Calculated properties

| Compound | Symmetry | System | Method | Remark | γ_surf [J m-2] |
|---|---|---|---|---|---|
| YB4 (100) | #127 | film thickness 3.5 Å | DFT-PBE | - | 2.00 |
| α-Nb2C (100) | #62 | film thickness 5.4 Å | DFT-PBEsol | - | 3.41 |
| GeSiO4 (110) | #109 | film thickness 6.5 Å | DFT (LDA) | doubtful: it includes the strain energy of another functional's geometry | 1.44 |
| SnPb2Se2Te | Immm | (100) surface, 6.5 Å film | DFT-PBEsol | - | 0.49 |